First-principles data

a Si dangling bond (backed by two Si and one O) with added H near the interface of SiO2 on Si(001), 1.3 Å into the Si from interface 1
functional: r2SCAN
remark: one site in one model; a lower structure may be missing; the same calculation in HSE06 missed its lab check
binding energy (positive = bound) relative to interstitial H located 7.1 Å into the Si, with the Fermi level at the Si valence band maximum: 2.36 eV
binding energy relative to interstitial H at a depth of 7.1 Å in the Si (positive if bound) with the Fermi level at Si midgap: 2.74 eV
binding energy EB in the n-type limit (EF at the Si CBM, reference: H interstitial 7.1 Å into the Si, positive means bound): 2.76 eV